Calculated properties

| formula | space group | system | method | result |
|---|---|---|---|---|
| Ni4Cu5Sn3 | P3m1 | on the lattice of Ni4Cu5Al3 | HSE03 | mean density of states in a window of roughly ±0.4 eV centred on E_F 0.291 states/eV per atom |
| InGa3Sb3As | R3m | - | SCAN | calculated energy gap 0.0 eV |
| monoclinic Cu₂CdGeSe₂Te₂ | No. 5 | -1.6% biaxial strain in the (010) plane | HSE06 | a 12.73 Å; unit cell dimension b 6.111 Å; lattice constant c 5.892 Å; mass density 5.872 g cm⁻³; mean nearest-neighbour distance 2.485 Å; minimum distance from Se to its nearest neighbors 2.396 Å |
| cubic AgCr₄MnSe₈ | No. 216 | -2.4% biaxial strain in the (001) plane | HSE06 | calculated energy gap 0.0 eV |